DFT results

Task: estimate the r2SCAN+rVV10 shifted to the HSE06 gap result for AgInTeSe (space group Cc, no. 9).
Answer: n(589 nm) at 53° from c 3.22, 589 nm refractive index along an indicatrix axis inclined at 18° to a 3.27 and refractive index along the b axis at 589 nm 3.27

Q: What does r2SCAN shifted to the HSE06 gap give for Ca2NbO3N (space group Cmc2_1, no. 36)?
A: The na(589 nm) is 2.06, the refractive index along the b axis at 589 nm is 2.23 and the index of refraction along c at a wavelength of 589 nm is 2.21.

Q: What does r2SCAN shifted to the HSE06 gap give for KGeH2F8 (space group P-1, no. 2)?
A: The 589 nm refractive index along an indicatrix axis inclined at 51° to a is 1.38, the 589 nm refractive index along an indicatrix axis inclined at 42° to a is 1.41 and the refractive index at 589 nm in a direction 35° from the b axis is 1.76.

Q: What does r2SCAN+U shifted to the HSE06 gap give for TlCeCoF6 (space group P-31c, no. 163)?
A: The n⊥c (λ = 589 nm) is 1.55 and the index of refraction along c at a wavelength of 589 nm is 1.52.

Task: estimate the r2SCAN+rVV10 shifted to the HSE06 gap result for Ba2US6 (space group P4_2/nmc, no. 137).
Answer: n⊥c (λ = 589 nm) 2.76 and index of refraction along c at a wavelength of 589 nm 2.41

Q: What does r2SCAN+rVV10 shifted to the HSE06 gap give for K3Y2SbTe6 (space group C2/m, no. 12)?
A: The refractive index along c* at a wavelength of 589 nm is 2.89, the refractive index along the b axis at 589 nm is 3.46 and the na(589 nm) is 3.46.

Q: What does r2SCAN shifted to the HSE06 gap with spin–orbit coupling give for Li8Bi2Po (space group Immm)?
A: The na(589 nm) is 3.59, the refractive index along the b axis at 589 nm is 3.66 and the index of refraction along c at a wavelength of 589 nm is 3.63.

Task: estimate the r2SCAN+rVV10 shifted to the HSE06 gap result for Tl2AgAsCl6 (space group I4/m, no. 87).
Answer: n⊥c (λ = 589 nm) 2.43 and index of refraction along c at a wavelength of 589 nm 2.49

Task: estimate the r2SCAN+rVV10 shifted to the HSE06 gap result for Hg2ZnF8 (space group P-1, no. 2).
Answer: n(589 nm) at 10° from c 4.65, 589 nm refractive index along an indicatrix axis inclined at 22° to a 2.41 and refractive index at 589 nm in a direction 31° from the b axis 3.94

Task: estimate the r2SCAN shifted to the HSE06 gap result for Ba3CeTh2N6 (space group C2/m, no. 12).
Answer: refractive index at 589 nm for light polarized nearly perpendicular to the ab plane 2.80, refractive index along the b axis at 589 nm 2.93 and 589 nm refractive index along an indicatrix axis inclined at 3° to a 2.94

Task: estimate the r2SCAN+rVV10 shifted to the HSE06 gap result for LiCrGeTe3 (space group P21/m).
Answer: refractive index along the b axis at 589 nm 4.69, 589 nm refractive index along an indicatrix axis inclined at 26° to a 3.91 and n(589 nm) at 17° from c 4.18

Q: What does r2SCAN shifted to the HSE06 gap give for Tl2SrF8 (space group C2/m, no. 12)?
A: The n(589 nm) at 34° from c is 1.67, the 589 nm refractive index along an indicatrix axis inclined at 22° to a is 1.72 and the refractive index along the b axis at 589 nm is 1.72.